Simulation summary

C₂H₁₀GaN (C2/c) / r2SCAN+rVV10 shifted to the HSE06 gap / refractive index at 589 nm (along b) 1.62 / refractive index at 589 nm (at 33° from a) 1.64 / refractive index at 589 nm (at 22° from c) 1.65
UNpZr₂N₄ (P2/m) / r²SCAN / site moments (U) 1.45 μB / site moments (Np) 2.97 μB
HfFe6Sn6 (P6/mmm) / r2SCAN with spin–orbit coupling / magnetic anisotropy constant -3.09 MJ/m³ / magnetic anisotropy energy -0.71 meV per magnetic atom
ZnMnPa₂O₈ (C2) / r²SCAN / formation energy -2.97 eV per atom
BaCa₂Al₉ (R-3m) / r²SCAN / interband ε2 (0.5 eV) 127 / interband ε2 (0.75 eV) 85 / interband ε2 (1 eV) 49 / interband ε2 (1.25 eV) 42 / interband ε2 (1.5 eV) 32 / interband ε2 (2 eV) 22
Ba₄Tb₂Cd₃S₁₀ (Cmc2₁) / r2SCAN+rVV10 / hole mass (along b) 0.66 m_e / hole mass (along a) 2.1 m_e / hole mass (along c) 24 m_e
Rb₃OCl (Pnma) / r2SCAN+rVV10 / hole mass (along b) 3.9 m_e
Ca2Au3Zn4Sn (P-4m2) / r²SCAN / electrons per atom (filled shells, Au 5d) 9.8 / band centre from the Fermi level (filled shells, Au 5d) -5.00 eV / electrons per atom (filled shells, Zn 3d) 10 / band centre from the Fermi level (filled shells, Zn 3d) -7.62 eV / electrons per atom (filled shells, Sn 5s) 1.7 / band centre from the Fermi level (filled shells, Sn 5s) -7.60 eV
Zn₂TeSe (I-42d) / r2SCAN+rVV10 shifted to the HSE06 gap / refractive index at long wavelengths 2.62 / electronic permittivity 6.86 / refractive index at 589 nm 2.85 / birefringence at long wavelengths 0.003 / birefringence at 589 nm 0.012 / onset of direct absorption at 1 per μm 2.36 eV
Nb₆CuGa (Pm-3) / r²SCAN / shear modulus 61.2 GPa / Young's modulus 164 GPa / Poisson ratio 0.34 / density 8.48 g/cm³ / hydrostatic bulk modulus 175 GPa / universal anisotropy index 0.65
KNi(SeO₄)₂ (P-1) / r2SCAN+U / mean electron effective mass 27.00 electron masses
Y5CSe4 (I4/m) / r²SCAN / theoretical band gap 0.00 eV